gaseous SiI2, name: diiodosilylene / ωB97X-D3(BJ) / centre-to-ligand Si–I distance: 2.442 Å / angle between two Si–I bonds: 101 deg